Simulation summary

Al6 Co1 Cu3 Ni2 (No. 65), Cd incorporated on the Al sublattice (Cd_Al) (8-fold site), 4.17% Cd doping
functional: AM05
remark: doubtful: the smearing may have much effect on the result
total spin magnetic moment of the cell: 0.003 μ_B
maximum local spin moment: 0.001 μ_B

FeSi2 (Cmce), Co substituting for Fe (site 2 of 2), 1 in 8
functional: PBEsol
remark: doubtful
total spin magnetic moment of the cell: 0.082 μ_B
maximum local spin moment: 0.024 μ_B

TiSi3C4 (Amm2), neutral Si vacancy (site 1 of 2), 64-atom cell
functional: PBEsol
total spin magnetic moment of the cell: 0.005 μ_B
maximum local spin moment: 0.130 μ_B

Br2 H1 K1 (No. 194), neutral interstitial H (H_i), periodic cell with 32 atoms
functional: r²SCAN+D3(BJ)
total spin magnetic moment of the cell: 1 μ_B
maximum local spin moment: 0.419 μ_B